Formula & Space group & System & Method & Remark & Result \\
\hline
TiCl3 adsorbed on Si-terminated C54-TiSi2(111) & - & - & detailed balance with unit sticking on rev-vdW-DF2 & this method missed its lab check on binding energies & log10(k_d/s⁻¹) for desorption at 200 °C -3.0; log10(k_d/s⁻¹) for desorption at 300 °C 0.4; log10(k_d/s⁻¹) for desorption at 400 °C 2.8 \\
layered hexagonal GaN alloyed with Sc (16.7% of the cation sublattice), flat layers imposed & - & Ga40Sc8N48 SQS supercell, one configuration, coherent with wurtzite (0001) at -1% biaxial strain & r²SCAN+rVV10 & not checked against measurements & lattice parameter a 3.203 Å; unit-cell parameter c 5.069 Å \\
reaction MoCl3Br(g) + e⁻ → MoCl3⁻(g) + Br(g) & - & - & r²SCAN-D4//ωB97X-D3(BJ) & not checked against measurements & thermochemical threshold E_th(0 K) 0.77 eV \\
process GaFI(g) + e⁻ → GaI(g) + F⁺(g) + 2e⁻ & - & - & B2GP-PLYP-D3(BJ)//ωB97X-D3(BJ) & not checked against measurements & thermochemical threshold E_th(0 K) 20.64 eV \\
Cu(111) slab, initially bare, with S surface coverage of 18.2 atoms per square nanometre & - & reaction 1/2 S2(g) → S(surface), 0.66 nm^2 surface supercell & rev-vdW-DF2//r²SCAN+rVV10 & r2SCAN+rVV10 missed its lab check; a rebuilt layer, which a real surface needn't reach & cumulative average reaction energy up to this coverage, starting from zero -1.37 eV; mean energy change of the reaction on going from 13.7 nm⁻² to this coverage -1.00 eV \\
OH-containing amorphous SiO2 (OH/Si molar ratio 1/6, cell composition Si36O75H6) & - & one Xe atom, bottleneck of one cell, ring = 10 Si + 10 O, d(bottleneck center–nearest atom) = 2.01 Å in the unperturbed host, guest–host d_min = 2.88 Å for Xe···O & PBE0-D3(BJ) on r²SCAN+rVV10 geometries & not checked against measurements; the glass is a bond-switching model & activation energy of permeability (peak of the lowest-barrier path across the glass, gas-phase reference) 1.91 eV; E_a for diffusion (highest transition state on the easiest route through the glass vs. the most stable site) 2.36 eV \\
zinc-blende GaAs & F-43m, cubic & As vacancy defect adjacent to N at the As position, charge 0, spin 1/2, about C1 symmetry, nucleus: N with 4 Ga at 2.04 to 2.07 Å, part of the defect, 2.07 Å from the atom with the most spin & HSE06 & this charge is never the stable one & a_iso(¹⁴N) 36.6 MHz; dipolar hyperfine coupling T of ¹⁴N (A∥ = A_iso + 2T) 3.23 MHz; ¹⁴N nuclear quadrupole coupling constant -0.50 MHz; EFG asymmetry (V_xx − V_yy)/V_zz 0.29; net spin within the atom's Voronoi cell 0.079 electrons; s-orbital spin population in the atom's PAW sphere 0.012 electrons \\
AlRe2 & I4/mmm, tetragonal & N substituting for Re in an off-center position & r²SCAN + defect scattering theory & not checked against measurements & direction-averaged residual resistivity per atomic percent in the dilute limit 34.7 μΩ cm per at.%; dilute-limit defect resistivity per at.% for current along a 28.6 μΩ cm per at.%; c-axis residual resistivity per atomic percent in the dilute limit 46.8 μΩ cm per at.% \\
the reaction SiH2Cl* → SiH2* + Cl* on Ir(111) & - & - & r²SCAN+rVV10//rev-vdW-DF2 & not checked against measurements & reaction energy E_rxn, non-interacting separate adsorbates -0.36 eV \\
amorphous indium gallium zinc oxide with an atomic ratio of In:Ga:Zn = 1:1:4 & - & In atom (bonded to 6 O at 2.15 to 2.63 Å), no defects, quench #2 & HSE06 on r²SCAN geometries & such values missed their lab check, which had only other elements; a learned potential made the glass & QCC C_Q for In-115 60 MHz \\
gas-phase dissociative ionization e⁻ + ZnH(OEt) → ZnH⁺ + OEt + 2 e⁻ & - & - & CCSD(T)//ωB97X-D3(BJ) & not checked against measurements; a structure keeps a stray imaginary mode & thermochemical threshold E_th(0 K) 11.74 eV \\
a 5-atom Ni cluster on bare cubic TaN(100), distorted & - & lowest flat-lying form & PBEsol & a soft, vacancy-free slab, unlike the real crystal; the flat form isn't level & shortest Ni-Ni distance in the cluster 2.29 Å; nearest-neighbor distance to a surface N atom 1.83 Å; cluster net charge from Bader analysis -0.66 e; μ_spin(cluster), Hirshfeld 0.0 μB; cluster/support interaction energy with the isolated cluster kept at its adsorbed geometry (positive for attraction) 11.00 eV \\